DFT results

* HoPt7Ge2 [I4/mmm], (118) surface: r²SCAN work function 5.00 eV
* B2 LiAg (110): r²SCAN work function 3.41 eV
* Hf2B2N [R-3m], (01-15) surface: GGA-PBEsol work function 3.63 eV
* trigonal LiPdGa (10-14) [P-3m1, trigonal]: r²SCAN work function 3.56 eV
* A15 Ta3Sb (100): GGA-PBEsol work function 4.01 eV
* cubic NiIr3 (221) [Pm-3m, cubic]: r²SCAN work function 5.06 eV
* ErScZr2Ru4 [P4/mmm], (103) surface: r²SCAN work function 3.85 eV
* monoclinic Ca5Sm2Rh (20-1) [C2/m, monoclinic]: r²SCAN work function 2.86 eV